formula, space group, case, method, remark, solution energy (against bulk Na and bulk Ta) [eV]
TaC, Fm-3m, Na on Ta's site, RPBE on r2SCAN geometries, not checked against measurements, 3.13